Q: What does r2SCAN+rVV10 give for amorphous 84TiO2-16ZrO2 (mol%) (remark: a learned potential made the glass)?
A: The material density is 4.285 g cm⁻³, the tensile modulus is 126.105 GPa, the mean cationic coordination number ⟨CN⟩ is 5.890, the mean bond length is 1.983 Å and the energy of formation ΔEf is -3.352 eV per atom.